We ran r2SCAN+SOC on hexagonal Sc<sub>3</sub>Ru<sub>2</sub>IrAl<sub>3</sub>(10-10) surface [P-62m] (17.6 Å thick film) and found that its work function is 3.41 eV.
We ran PBEsol on a (110) film of Ta2WCu (about 9 Å thick, with Rh for the outermost Cu) and found that its work function is 4.84 eV.
When the point defect P<sub>Se</sub> (6-fold site) in a sheet of Bi<sub>2</sub>Se<sub>2</sub>Te (1/14 substitution) is calculated with r2SCAN (remark: doubtful), the work function is 5.57 eV.
When the (11-20) surface of Li2NbVSe4 [P-6m2] (5.1 Å film) is calculated with r2SCAN, the work function is 4.62 eV.
We ran BEEF-vdW on a (001) film of TiPtAu (about 8 Å thick (on the ordered crystal's own axes), with Ag for the outermost Au) and found that its work function is 4.54 eV.
We ran LDA on tetragonal Y<sub>2</sub>InSn<sub>2</sub>(100) surface [P4/mbm] (3.9 Å thick film) and found that its work function is 4.67 eV.
We ran PBEsol on rhombohedral CoPd<sub>3</sub>(11-20) surface [R-3m] (5.4 Å thick film) and found that its work function is 4.89 eV.
When a (10-10) surface slab of CaAg<sub>2</sub>In (about 8 Å thick, orientation given in the ordered crystal's axes, with cadmium in place of the outermost silver) is calculated with BEEF-vdW, the work function is 3.56 eV.
When the (110) surface of pyrite-type GeN2 [Pa-3] (5.0 Å film) is calculated with MS-B86bl, the work function is 4.90 eV.
We ran PBEsol on hexagonal CaVGe<sub>3</sub>(10-10) surface [P6<sub>3</sub>/mmc] (10.6 Å thick film) and found that its work function is 4.10 eV.
We ran LDA on orthorhombic Ag<sub>2</sub>H<sub>2</sub>F<sub>5</sub>(100) surface [Immm] (5.3 Å thick film) and found that its work function is 7.10 eV.
We ran vdW-DF-cx on the (11-20) surface of CaIrGaAl [R3m] (4.3 Å film) and found that its work function is 2.71 eV.
We ran HSE06 on rhombohedral CrIr<sub>2</sub>Pd(11-20) surface [R-3m] (13.4 Å thick film) and found that its work function is 4.73 eV.
We ran r2SCAN on a (100) surface slab of PdAu<sub>4</sub>Ag<sub>3</sub> (t<sub>film</sub> ≈ 10 Å, surface ∥ parent {110}_tet, Cu replacing the outermost Ag) and found that its work function is 4.91 eV.
We ran BEEF-vdW on the (10-10) surface of Fe2Co2PtNi [P-3m1] (10.5 Å film) and found that its work function is 4.44 eV.
We ran vdW-DF-cx on orthorhombic PdAu<sub>4</sub>Al(010) surface [Amm2] (8.0 Å thick film) and found that its work function is 4.99 eV.
We ran HSE12s on cubic MgLa<sub>2</sub>Al(110) surface [Fm-3m] (5.4 Å thick film) and found that its work function is 3.00 eV.
When monoclinic Ti<sub>3</sub>Cu<sub>2</sub>Al<sub>4</sub>(001) surface [C2/m] (20.3 Å thick film) is calculated with LDA, the work function is 4.38 eV.
When a (110) surface slab of IrCu (~8 Å thick ({110} of the parent tetragonal lattice)) is calculated with BEEF-vdW, the work function is 5.37 eV.
When monoclinic Ta<sub>3</sub>WMo(001) surface [C2/m] (11.1 Å thick film) is calculated with r2SCAN+SOC, the work function is 4.09 eV.
We ran PBEsol on tetragonal NbW<sub>2</sub>Ge<sub>2</sub>Si<sub>4</sub>(110) surface [I4mm] (9.2 Å thick film) and found that its work function is 4.35 eV.
When the (001) surface of GaO [P41212] (6.7 Å film) is calculated with r2SCAN, the work function is 5.69 eV.
When a (110) surface slab of Ir<sub>2</sub>CoZn (thickness of about 8 Å, with substitution of the outermost Co by Ni) is calculated with r2SCAN (remark: doubtful), the work function is 5.07 eV.
When cubic Ba<sub>3</sub>Pd<sub>4</sub>Zn<sub>4</sub>(001) surface [I-43m] (7.9 Å thick film) is calculated with r2SCAN+SOC, the work function is 3.70 eV.
We ran HSE06 on hexagonal Nb<sub>4</sub>AlC<sub>2</sub>P(11-20) surface [P-6m2] (7.9 Å thick film) and found that its work function is 3.67 eV.
When tetragonal Cd<sub>4</sub>SnS<sub>5</sub>(001) surface [I4/mmm] (13.6 Å thick film) is calculated with HSE06 (remark: doubtful), the work function is 3.83 eV.
We ran PBEsol on tetragonal GdAu<sub>2</sub>Si<sub>2</sub>(100) surface [I4/mmm] (4.2 Å thick film) and found that its work function is 4.33 eV.
When hexagonal Sr<sub>3</sub>AuIn<sub>3</sub>Ge<sub>2</sub>(10-10) surface [P-62m] (6.5 Å thick film) is calculated with vdW-DF3-opt2, the work function is 3.31 eV.
When the (001) surface of USb [Fm-3m] (9.1 Å film) is calculated with TM, the work function is 3.76 eV.
We ran PBEsol on rhombohedral Ti<sub>6</sub>Ni<sub>7</sub>(10-11) surface [R-3m] (12.1 Å thick film) and found that its work function is 4.07 eV.
When tetragonal Ba<sub>4</sub>Sr<sub>4</sub>Ca<sub>5</sub>(101) surface [I4/m] (11.0 Å thick film) is calculated with HSE06, the work function is 2.52 eV.
We ran r2SCAN+rVV10 on the (110) surface of Sc5Pd4Zn [P4/mmm] (9.2 Å film) and found that its work function is 3.70 eV.